{"formula": "cubic RuSi", "sg": "Pm-3m", "case": "sheared along [100] on (001), cell otherwise free to relax", "xc": "r²SCAN", "remark": "past the first instability in r2SCAN", "separation of the ruthenium–silicon neighbours most extended by the load when sheared to 14% strain [Å]": 2.660, "separation of the ruthenium–silicon neighbours most extended by the load when sheared to 17.5% strain [Å]": 2.700, "separation of the ruthenium–silicon neighbours most extended by the load when sheared to 21% strain [Å]": 2.741, "separation of the ruthenium–silicon neighbours most extended by the load when sheared to 24.5% strain [Å]": 2.785, "separation of the ruthenium–silicon neighbours most extended by the load when sheared to 28% strain [Å]": 2.829, "separation of the ruthenium–silicon neighbours most extended by the load when sheared to 31.5% strain [Å]": 2.875}